formula  symmetry  system  method  remark  net magnetic moment μ [μB/atom]  experimental value
NiPd₂Ta  P4/mmm  (001) biaxial strain, ε = -3.6%  DFT-r2SCAN  -  0.19  -
Ga₂Fe₆C  P4/mmm  -  HSE12s  -  1.99  -
Pt₆VTiSc₄  C2/m  -  r²SCAN+rVV10  -  0.25  -
Pt₂PdFe  P4/mmm  -  DFT-PBEsol  -  1.06  -
WVS₂Te₂  P3m1  in the NbWS₂Te₂ lattice  rVV10  -  0.13  -
ferrous oxide  Cmc2₁  in the MnO lattice  DFT-HSE06  doubtful: it relaxed to a cell whose proportions differ from the given one's by over 8%  0.00  -
MnCuFe2Pt2Ni6  I4mm  -  AM05  -  1.06  -
B2 FeCo  -  (111) biaxial strain, ε = -1%  LAK  -  2.41  unstrained FeCo (ordered CsCl type, Pm-3m): saturation moment per atom = 2.5 μB (298 K, atomically ordered, approximate value)
nickel metasilicate  R3̄  -1.5% [0001] uniaxial strain  TASK  -  0.40  -
Au₅Mo  P2/m  -  DFT-HSE06  -  0.60  -
RuRh4Co5  P4/mmm  -  DFT-r2SCAN  -  1.74  -
B2 MnPd  Pm-3m  +2% biaxial strain in the (110) plane, other dimensions held  HISS  not the ground state  2.45  -
FeTi₃Co₄  Im3̄m  -  PBEsol+SOC  -  0.72  -
CoNiGa2  P4/mmm  -  DFT-PBEsol  -  0.15  -
Ni₂Pt₃Ru  P3m1  in the RuCo₃Ni₂ lattice  LAK  -  0.38  -
LiRuBr6  R-3  -  MS2  not the ground state  0.37  -
NiCo₃PdPt  R3m  -  r²SCAN+rVV10  -  1.19  -
EuMg6In2  P4/mmm  -  DFT-r2SCAN  -  0.76  -
ZnPd₂Cr  Fmmm  -  DFT (LDA)  -  0.00  -
MnRb₂Br₄  I4/mmm  -  DFT-PBEsol  not the ground state  0.71  -
Ni₂PdFeB₂  Fmm2  -  DFT-PBEsol  not the ground state  0.32  -
Mn₂TiSi  Fm3̄m  -  DFT-PBEsol  -  0.49  -
Mn₂NiCo  P4/mmm  -  DFT-HSE06  -  2.35  -
VMoF6  R-3  +2.25% uniaxial strain along [11-20]  DFT-HSE06  -  0.62  -
GaInMo₂O₈  Imm2  -  r²SCAN+rVV10  -  0.17  -
TaVPt6  Cmmm  -  PBEsol+SOC  -  0.08  -
Mn₃LiS₄F₂  P3̄m1  -2% [112̄0] uniaxial strain  DFT-r2SCAN  -  1.20  -
MnLa₂O₄  I4/mmm  -  DFT-HSE06  not the ground state  0.71  -
GaFe₃Si₂  P6/mmm  (0001) biaxial strain, ε = -1.6%  DFT-r2SCAN  -  0.00  -
IrRuMnNb  F4̄3m  +1% (111) biaxial strain, out-of-plane dimension fixed  HSE12s  -  1.24  -
AgIrCo  I4mm  -  DFT-r2SCAN  -  0.92  -
MnGa2  P6/mmm  -  DFT-r2SCAN  -  0.00  -